Crystal & Case & Method & Remark & Mean bond length of Hf [Å] & Shortest bond of Hf [Å] & Effective coordination number of Hf & Largest displacement of Hf from its ideal site [Å] & Largest displacement of O from its ideal site [Å] \\
\hline
Ca/Hf co-doped SrTiO3 perovskite (2 Ca replacing Sr and 2 Hf replacing Ti per 8 f.u.) & one SQS supercell relaxed to zero stress, P1 symmetry & r2SCAN+rVV10 & not checked against measurements & 2.056 & 2.014 & 6 & 0.05 & 0.55 \\